{"compound": "Co2Pt2Ni3", "space_group": "I4/mmm", "system": "(101) surface, 7.8 Å film", "method": "DFT-PBEsol", "magnetization M [Bohr magnetons per atom]": 0.88}
{"compound": "Ta4N5", "space_group": "I4/m", "system": "As substituting for N (4-fold site), 1 in 20", "method": "DFT-r2SCAN", "lattice constant a [Å]": 7.007, "c lattice constant [Å]": 4.269, "mean distance between the dopant and its 4 nearest neighbours [Å]": 2.412, "change in cell volume per atom [%]": 3.835}
{"compound": "InNbO4(001) surface", "space_group": "C2/m", "system": "film 13.3 angstroms in thickness", "method": "DFT-HSE06", "electron affinity χ [eV]": 4.93}
{"compound": "Ti2Mo2C3", "space_group": "R-3m", "system": "neutral Mo vacancy, 28 atoms per supercell", "method": "DFT-HSE06", "mean density of states in a window of roughly ±0.4 eV centred on EF [states/eV per atom]": 0.275}
{"compound": "CaLa4Ag5(110) surface", "space_group": "P4/mmm", "system": "film 5.2 angstroms in thickness", "method": "HISS", "remark": "doubtful: it includes the strain energy of another functional's geometry", "surface energy γ [J/m^2]": 0.76}
{"compound": "Rh2Ge", "space_group": "Pnma", "method": "SOGGA", "theoretical Eg [eV]": 0.00}
{"compound": "TaH2", "space_group": "Fm-3m", "method": "TM", "average volume per atom [A^3/atom]": 7.6}
{"compound": "PdCu19", "space_group": "P4/mmm", "system": "substitutional Li on the Cu site (site 3 of 8), with 2.63% lithium", "method": "DFT-PBEsol", "mean density of states in a window of roughly ±0.4 eV centred on EF [states/eV per atom]": 0.311}
{"compound": "Y3Pt2Ni", "space_group": "P4/mmm", "system": "substitutional Cu on the Ni site, with 11.1% copper", "method": "DFT-r2SCAN", "lattice constant a [Å]": 3.459, "c lattice constant [Å]": 10.31}
{"compound": "Sc4ZnC2Bi", "space_group": "P-6m2", "method": "DFT-HSE06", "theoretical Eg [eV]": 0.00}
{"compound": "Co5PtAl2", "space_group": "Amm2", "method": "N12", "magnetization M [Bohr magnetons per atom]": 0.76}
{"compound": "CrRh8", "space_group": "I4/mmm", "method": "DFT (LDA)", "mean density of states in a window of roughly ±0.4 eV centred on EF [states/eV per atom]": 1.096}